- thermal ALD of Mo on Mo(110) from Mo((CH3)3CN)2(N(CH3)2)2, then HCHO, doses: 10 Pa for 2 s then 100 Pa for 10 s, with 5 s purges: a mean-field microkinetic model on r2SCAN+rVV10//rev-vdW-DF2 (worse than guessing on published processes) (remark: this model missed its lab check; the model has no sink for the precursor's carbon, so any that stays limits growth; saturation is unsure, as dense layers rebuild the surface; no growth of Mo, with solid C favoured; that may be false, as this functional puts deposition too far uphill) net Mo growth per cycle (100 °C) 0.00 atoms/nm², net Mo growth per cycle (200 °C) 0.00 atoms/nm², net Mo growth per cycle (300 °C) 0.00 atoms/nm², net Mo growth per cycle (400 °C) 0.00 atoms/nm²
- isolated neutral Sr–Hg diatomic system, lowest electronic state found, unrestricted calculation: scalar-relativistic r2SCAN expectation value of S² (1.4 Å apart) 2.01, expectation value of S² (1.5 Å apart) 2.01, expectation value of S² (1.6 Å apart) 2.01, expectation value of S² (1.8 Å apart) 2.00, expectation value of S² (2 Å apart) 2.01, expectation value of S² (2.2 Å apart) 2.01
- Br_Ru in Ru(0001) (site depth 2.1 Å): RPBE on rescaled rev-vdW-DF2 geometries (remark: the same calculation in rev-vdW-DF2 missed its lab check on pure metals) substitution energy (Br taken from gaseous HBr minus ½ H2, Ru returned to solid Ru) 4.95 eV, segregation energy (from the like site 4.2 Å deep, negative if this site is favored) 0.21 eV
- InGaZnO4 (indium gallium zinc oxide) (P2/m), zinc divacancy, Ga and Zn ordered in rows, charge -1, spin 1/2, about C1 symmetry, nucleus: O with 1 O at 1.31 Å and 1 Ga at 2.00 Å, 1.31 Å from the atom with the most spin: r2SCAN on HSE06 geometries quadrupole coupling eQVzz/h of ¹⁷O -13.8 MHz, net spin on the atom (in its Voronoi cell) 0.464 electrons